Calculated properties

uncovered AlN (10$\bar{1}$0) crystal face, etch step PF3(g) → F (on 1 Al) + PF2 (on 1 Al and 1 N) (PF3 breaking its P-F bond), 0.93 nm² cell by r2SCAN+rVV10 (remark: not checked against measurements) => adsorption energy before reaction (negative if bound) -1.01 eV, reaction energy (from the separated reactants to the product) -3.60 eV
GaAs(100)-(2×2), ending in As dimers with one H each, surface As atom (bonded to 2 Ga and As; level with the surface's top heavy atom; one of 4 alike) by r2SCAN on r2SCAN+rVV10 geometries => Bader charge of As (ground state) -0.35 e, Bader charge of As (with the core hole, counting its charge) -0.48 e
dissociative ionization of gas-phase PdF$_{3}$ by electron impact to give PdF$_{2}$⁺ + F + 2e⁻ by PBE0-D3(BJ)//ωB97X-D3(BJ) (remark: not checked against measurements; a ground state's spin is unsure) => thermochemical threshold energy at 0 K 13.26 eV
M-phase (P21/c) Hf$_{0.5}$Zr$_{0.5}$O$_{2}$ (111) film with 5 layers of metal ions and vacuum on both sides, Hf and Zr in alternate planes, with 5 H2O taken up on each face per 49 Å² cell by PBEsol on r2SCAN+rVV10 geometries (remark: the same calculation in r2SCAN+rVV10 missed its lab check) => surface energy (mean of both faces, relative to the crystal and free H2O at 0 K) -0.53 J/m², energy change from the bare film (per H2O taken up, negative if favorable) -1.145 eV
Si, defect pair of carbon on a lattice site and a chlorine interstitial defect, charge -1, Cs but nearly C3v symmetry, local vibrational mode: the 2nd highest of 3 by DFT (r2SCAN) => isotope shift of the harmonic wavenumber (¹³C in place of ¹²C at the defect's C) -22.4 cm-1, isotope shift of the harmonic wavenumber (³⁰Si in place of ²⁸Si at a Si 1.90 Å from the defect's C) -3.1 cm-1
outward diffusion of O at the Ir(111) surface, the most weakly bound atom of an adsorbed layer of 5.2 O atoms/nm² (3 per cell), with the others left on the surface, from its most stable site up to 2.15 Å deep to that on the surface by BEEF-vdW on rescaled rev-vdW-DF2 geometries (remark: not checked against measurements) => overall barrier (without zero-point energy) 0.24 eV
wurtzite-type AlN(0001) capacitor with O-terminated RuO$_{2}$(101) electrodes at zero bias, 8 cation planes thick, rutile RuO2 strained to fit the film, single domain by RPBE on r2SCAN+rVV10 geometries (remark: the same calculation in r2SCAN+rVV10 missed its lab check; an electrode reconstructed; an interface reacted; includes any change in the interface's bonding) => change in the electron barrier on polarization switching (pointing away from the electrode minus toward it) 1.25 eV
clean (100)-oriented TiN surface, reaction Ru(tmm)(CO)3 → Ru(tmm)(CO)2* + CO* (Ru(tmm)(CO)3 = tricarbonyl(trimethylenemethane)ruthenium) at a full inhibitor layer of pyridine (bound by pyridine → C5H4N* + ½ H2; 4.5 per nm²), 1.78 nm² cell, gas at 10 Pa by transition-state theory on r2SCAN+rVV10 (remark: not checked against measurements; a by-product's leaving isn't counted; an unconfirmed saddle; its electronic state is in doubt; the product can fall back, so it assumes a further step that takes 1 s; the top may be a constrained point on the way into the layer; with estimated vibrations) => log10 of the net rate per site in s⁻¹, ignoring competing reactions (150 °C) -26.0, log10 of the net rate per site in s⁻¹, ignoring competing reactions (250 °C) -23.6, log10 of the net rate per site in s⁻¹, ignoring competing reactions (350 °C) -22.0